{"formula": "Sc3Nb2C4", "sg": "C2/m", "xc": "r²SCAN", "3d-projected local density of states at the Fermi level per eV per scandium atom": 0.42, "4d-projected local density of states at the Fermi level per eV per niobium atom": 0.72, "2p-projected local density of states at the Fermi level per eV per carbon atom": 0.12}